Simulation summary

- PtRh2Cd [Cmmm], on the lattice of PtRh2Zn: DFT-LDA electronic DOS in a window of about ±0.2 eV centered on the Fermi energy 0.936 states/eV per atom, mean Fermi velocity ⟨v_F⟩ 4.216 10⁵ m/s
- Eu4Sb2O [I4/mmm]: optB86b-vdW+U electronic DOS in a window of about ±0.2 eV centered on the Fermi energy 0.027 states/eV per atom, spin polarization around the Fermi energy 97.79 %, largest atomic spin magnetic moment 6.750 μ_B